Simulation summary

2H-AlN, V(N)–Be(Al), charge +1, spin 1/2, about Cs symmetry, nucleus: N with 4 Al at 1.83 to 1.93 Å, 3.13 Å from the atom with the most spin, mean of 2 alike by r2SCAN on HSE06 geometries → quadrupolar coupling constant C_Q for nitrogen-14 0.43 MHz, local spin population from Voronoi analysis 0.029 electrons
alpha-GaN, Pt(Ga) center, charge -1, spin 1, about C3v symmetry, nucleus: N with 3 Ga at 1.90 Å and 1 Pt at 2.09 Å, 2.09 Å from the atom with the most spin by r2SCAN on HSE06 geometries → quadrupolar coupling constant C_Q for nitrogen-14 -0.46 MHz, local spin population from Voronoi analysis 0.072 electrons